Computed values

Within r2SCAN+rVV10, K₄LiPa₃Se₈ in R3̄m is found to have a K 3p electron count per atom (filled states) of 6.0, a potassium 3p band centre (filled states only, Fermi level at zero) of -15.07 eV, a Pa 6d electron count per atom (filled states) of 2.4, a Pa 5f electron count per atom (filled states) of 1.8, a protactinium 5f band centre (filled states only, Fermi level at zero) of -1.09 eV and a Se 4p electron count per atom (filled states) of 4.7.
Within r2SCAN meta-GGA, CuIr₄La₂Si₃ in P4̄m2 is found to have an E_form of -1.0 eV/atom.
Within r2SCAN meta-GGA, SnTaTi₂ in Cmcm is found to have a 11 component of the elastic stiffness tensor in Voigt notation of 222 GPa, a 12 component of the elastic stiffness tensor in Voigt notation of 97.2 GPa, a 13 component of the elastic stiffness tensor in Voigt notation of 107 GPa, a 22 component of the elastic stiffness tensor in Voigt notation of 243 GPa, a 23 component of the elastic stiffness tensor in Voigt notation of 80.9 GPa and a 33 component of the elastic stiffness tensor in Voigt notation of 267 GPa.
Ca₂GePt in P2₁/m was studied in r2SCAN meta-GGA (remark: metallic, and in good metals electrons carry most of the heat), where its Pugh's ductility index (B/G) equals 2.63, its longitudinal sound velocity equals 3.70 km s⁻¹, its shear sound velocity equals 1.86 km s⁻¹, its Debye sound velocity vD equals 2.08 km s⁻¹, its TD equals 213 K and its κph,min equals 0.49 W/m-K.
AuFe₂Sc₆ in Immm was studied in r2SCAN meta-GGA, where its largest on-site spin moment (sphere-integrated) equals 2.14 Bohr magnetons.
C₇H₄FeN₂O₆ in Pna2₁ was studied in r2SCAN+rVV10, where its magnetic moment equals 0.0 Bohr magnetons per atom.
CrRh5Zn2 in I4/mmm was studied in r2SCAN meta-GGA, where its shortest Rh–Zn distance equals 2.63 angstrom, its shortest Cr–Rh distance equals 2.64 angstrom and its minimum Rh–Rh interatomic distance equals 2.64 angstrom.
Within r2SCAN meta-GGA, AlGa₂Ti in I4/mmm is found to have a 400–700 nm absorption cross section per volume of a sphere in water in the small-particle limit of 8.0 μm²/μm³ and a 700–1350 nm absorption cross section per volume of a sphere in water in the small-particle limit of 4.6 μm²/μm³.
Within r2SCAN meta-GGA, Ba₂MgSr in P4mm is found to have a resistivity × MFP, worst axis of 72.6 ×10⁻¹⁶ Ω m² and a degree of transport spin polarisation of 18 %.
BaCrLaO₄ in I4mm was studied in r2SCAN+U, where its Cr 3d electron count per atom (filled states) equals 4.1, its occupied Cr 3d band centre relative to the VBM equals -2.18 eV, its O 2p electron count per atom (filled states) equals 5.0 and its occupied O 2p band centre relative to the VBM equals -2.58 eV.
Within r2SCAN meta-GGA, Sr2MgAg3 in Cm is found to have a shortest Mg–Ag distance of 2.81 angstrom, a minimum Ag–Ag interatomic distance of 2.85 angstrom and a shortest Sr–Ag distance of 3.33 angstrom.
Y6BiSe3S2 in C2/m was studied in r2SCAN meta-GGA, where its average Bader volume of Y equals 16.3 Å^3, its average Bader volume of Bi equals 39.1 Å^3, its average Bader volume of Se equals 32.6 Å^3 and its average Bader volume of S equals 28.5 Å^3.